DFT results

At the one-shot HSE06 on r2SCAN+rVV10 orbitals and geometries level, a freestanding (001)-oriented rutile TiO₂ (P42/mnm) film 10 cation layers thick (2×2 cell, with 8 H2O taken up on each face per 84 Å² cell) (remark: not checked against measurements; these methods wrongly put other TiO2 phases below rutile) shows an excess energy over bulk rutile (space group P42/mnm) and isolated H₂O at 0 K of -37.1 meV per cation.